DFT results

compound & space group & system & method & remark & result \\
\hline
Fr2MoOCl5 & I4mm & (100) surface, 14.5 Å film & BEEF-vdW & - & largest local magnetic moment (spin contribution) 0.832 μ_B \\
Ag$_2$ClBr & Fmm2 & - & PET-MAD-S 1.6 (machine-learned potential) & - & V/N 31.6 Å³/atom \\
Pb$_4$S$_2$SeTe & R$\bar{3}$m & (10$\bar{1}$0) face, 3.7 Å thick film & HSE12 & doubtful: it includes the strain energy of another functional's geometry & surface energy σ 0.39 J m⁻² \\
HfVSe4 & P21/m & sheet, 2 layers & HSE06+D3(BJ) & doubtful: the cells may be in different spin or electronic states, so their differences needn't come from the stated change & density of states within about 0.2 eV of the Fermi energy 0.172 states/eV per atom; spin polarization near E$_F$ 35.34 %; largest local magnetic moment (spin contribution) 1.563 μ_B \\
Nb-In compound Nb$_3$In & P4/mmm & (110) face, 4.8 Å thick film & optB86b-vdW & - & work function φ 4.67 eV \\
SrHfO3 & Cmcm & Ba substituting for Sr (8-fold site), 1 in 8 & r2SCAN & - & substitution energy 0.12 eV \\
Fe-W compound FeW$_3$ & Fm$\bar{3}$m & (110) face, 4.4 Å thick film & PBEsol & - & mean nearest-neighbour distance 2.491 Å; distance between the top and bottom atomic planes of the slab 2.245 Å; shortest interatomic distance 2.472 Å \\
Ru-Co compound RuCo$_6$ & R$\bar{3}$ & (10$\bar{1}$1) face, 12.4 Å thick film & GAM & - & density of states within about 0.2 eV of the Fermi energy 1.149 states/eV per atom; spin polarization near E$_F$ -72.98 %; largest local magnetic moment (spin contribution) 2.026 μ_B \\